| crystal | symmetry | functional | result |
|---|---|---|---|
| RhBaSb | #14 | r²SCAN+rVV10 | DOS at E_F with SOC 0.26 per eV per atom |
| Al₃GaAu₄Y₂ | #115 | DFT (r2SCAN) | DOS at E_F with SOC 0.39 per eV per atom |
| In₃Pt₁₂Cr | #123 | DFT (r2SCAN) | DOS at E_F with SOC 0.75 per eV per atom |
| Ba2ScHfSe6 | Fm-3m | r²SCAN+rVV10 | DOS at E_F with SOC 0.38 per eV per atom |
| Pd₇Mg₂Sb₂ | #44 | DFT (r2SCAN) | DOS at E_F with SOC 0.33 per eV per atom |
| CuPt₃Pd₁₂ | #123 | DFT (r2SCAN) | DOS at E_F with SOC 1.39 per eV per atom |
| Ni₂SbTe | #187 | DFT (r2SCAN) | DOS at E_F with SOC 0.59 per eV per atom |
| Hf5NbSi4 | P4/m | DFT (r2SCAN) | DOS at E_F with SOC 0.53 per eV per atom; spin-orbit-corrected cohesive energy E_coh 6.36 eV atom⁻¹ |